Computed values

[DFT (r2SCAN)] Au₄Ba₃Sr (No. 229), neutral V(Au) defect, periodic cell with 32 atoms: DOS within ~0.4 eV of EF = 0.718 states/eV per atom
[AM05] AuO (No. 15), neutral V(Au) defect (next to 4 O), periodic cell with 32 atoms: DOS within ~0.4 eV of EF = 0.333 states/eV per atom
[DFT (PBEsol)] As₂Mo₃P₆W (No. 8): DOS within ~0.4 eV of EF = 0.195 states/eV per atom
[DFT (PBEsol)] HfCo8 (I4/mmm): DOS within ~0.4 eV of EF = 1.082 states/eV per atom, spin polarisation near the Fermi level = -57.75 %, largest on-site spin moment = 1.466 Bohr magnetons
[DFT (PBEsol)] Mg3Y3PdAuCu (P3), neutral Au interstitial, 27-atom cell: DOS within ~0.4 eV of EF = 0.704 states/eV per atom
[GAM] CdCs₂F₆K (No. 12), neutral Oᵢ defect, periodic cell with 30 atoms: DOS within ~0.4 eV of EF = 0.758 states/eV per atom
[DFT (r2SCAN)] Al₂CaLaSi₂ (No. 12): DOS within ~0.4 eV of EF = 0.412 states/eV per atom, modulus of rigidity (Hill average) = 49.58 GPa, E_VRH = 119.4 GPa, Poisson's ratio (Hill) = 0.204, polycrystalline longitudinal sound velocity = 6.161 km s⁻¹, transverse sound velocity vt of the polycrystalline aggregate = 3.757 km s⁻¹
[hybrid DFT (HSE06)] PdPtRuTa (No. 47), neutral V(Pd) defect, periodic cell with 32 atoms: DOS within ~0.4 eV of EF = 0.448 states/eV per atom